At the r2SCAN+rVV10 level, a C atom (in C4H11OSi; bonded to 3 H and Si; one of 2 alike) of the adsorbed product of the step O-H* + SiMe3(OEt) → O-SiMe2(OEt)* + CH4 on α-cristobalite SiO2(101) with 4.9 single silanols per nm² (coverage 0.61 per nm²) (remark: the product may have lower forms) shows a C–H bond length of 1.09 Å, a C–Si bond length of 1.84 Å and a vertical offset Δz from the highest non-H atom of the pre-adsorption surface of 2.3 Å.